(111) face of bare aluminum, ordered monolayer of the phosphonic acid C10H6F17O3P (R-PO(OH)2 → RPO3* + H2, R = 1H,1H,2H,2H-perfluorodecyl) / optB88-vdW on rev-vdW-DF2 geometries (remark: this kind of calculation missed its lab check) / packing density with the lowest energy per molecule (out of 2.42, 2.9 and 3.63) 2.90 molecules/nm²